DFT results

Compound	System	Theory	Remark	Result
amorphous Ga-Zn-O with Ga:Zn = 1:5	Ga atom (neighbours O at 1.82, 1.83 and 1.85 Å; nearest metal Zn at 2.68 Å; 2.71 Å from the defect) at an O vacancy holding one H (charge 0; as H on metal; the missing O was bonded to 1 Ga and 2 Zn; nearest metals Zn at 1.8 Å, Zn at 2.1 Å, Zn at 2.7 Å, Ga at 2.7 Å and Zn at 2.8 Å)	LAK on r2SCAN geometries	a learned potential made the glass; this form is never the stable one in HSE06	atomic s spin population ρs in the PAW sphere 0.043 electrons; spin-up minus spin-down p occupancy of the atom's PAW sphere 0.064 electrons; d-projected spin population within the atomic PAW sphere 0.022 electrons
splitting of surface-bound MoCl5 into adsorbed MoCl4 and one chlorine adatom on the silicon-terminated (110) face of Mo3Si precovered with 14.8 hydrogen atoms per square nanometer	slab cell with a surface area of 1.35 nm²	harmonic transition-state theory on r2SCAN+rVV10//rev-vdW-DF2	the same calculation in rev-vdW-DF2 missed its lab check on clean surfaces' barriers; the layer rearranges into a higher form than its reference, and a lower one may exist; a lower path, on which other bonds change too, may exist; any barrier to entering the layer is left out; may be too fast, as any rise to the separated fragments isn't counted	log₁₀ of the reaction probability per gas-surface collision at 300 °C, without blocking by the layer 0.0
clean amorphous HfO2 surface	etch step *HfBr3 + HBr(g) → *HfBr3-Br + H (on 1 O), where Br is shared with Hf and Hf (HBr splitting its H-Br bond; once the site has reacted with 3 HBr), 1.19 nm² slab cell	HSE06-D3(BJ)//r2SCAN+rVV10	not checked against measurements; a surface atom is also pulled from its site; one patch of a glass that a learned potential made; other bonds change too; the product isn't quite the equation's	reaction energy with the separated reactants as the zero of energy -1.54 eV
aqueous oxidation of the Si-Si bond of SiH(OSiH3)(SiH3)-SiH3 (a cluster model of silicon's native oxide) by peracetic acid with HF	stepwise oxidation by 1 molar preassociated etchant with 3 added explicit waters	ωB97M-V/C-PCM//B3LYP-D4	this method missed its lab check; the change with temperature is unreliable	log10 of the Eyring rate constant per bond (s⁻¹) at 80 °C and 1 M preassociated etchant -3.6